Calculated properties

* Ru(chd)(CO)2 adsorbed on Ru(10-11), chd: 1,3-cyclohexadiene: rev-vdW-DF2 (remark: some starts fell apart, so it may be short-lived) adsorbate net charge from Bader charge analysis -1.00 e, adsorbate-induced work function change, one adsorbate per 1.59 nm² -0.59 eV, highest harmonic wavenumber of the adsorbate 3103 1/cm
* adsorbed Si(CH3)2(N(CH3)2) on Mo(110): rev-vdW-DF2 adsorbate net charge from Bader charge analysis -0.33 e, adsorbate-induced work function change, one adsorbate per 1.12 nm² -0.95 eV, highest harmonic wavenumber of the adsorbate 3035 1/cm
* Rh(211) with adsorbed SiH2: rev-vdW-DF2 (remark: some starts fell apart, so it may be short-lived) adsorbate net charge from Bader charge analysis 0.47 e, adsorbate-induced work function change, one adsorbate per 1.07 nm² -0.08 eV, highest harmonic wavenumber of the adsorbate 1465 1/cm
* EtI adsorbed on α-cristobalite SiO2(101) with 2.4 OSiMe3 and 2.4 OH per nm², molecular adsorption, coverage 0.61 nm⁻²: r²SCAN+rVV10 (remark: one of several forms of this termination) Q_Bader(adsorbate), net 0.01 e, adsorption-induced change in vacuum level, ΔE_vac 0.24 eV
* TiF4 on am-HfO2 with a surface OH concentration of 6.7×10¹⁴ cm⁻², molecular adsorption, coverage 0.84 nm⁻²: r²SCAN+rVV10 (remark: partly dissociated, with a bond stretched by over 18%; one small patch, and a learned potential made the glass; a bond of the surface opens) Q_Bader(adsorbate), net -0.25 e, adsorption-induced change in vacuum level, ΔE_vac 0.85 eV
* ZrCp(NMe2)3 adsorbed on Ir(111), with a quarter layer of O in fcc hollows (2×2), molecular adsorption, coverage 0.98 nm⁻²: r²SCAN+rVV10 Q_Bader(adsorbate), net 0.78 e, ΔΦ -1.70 eV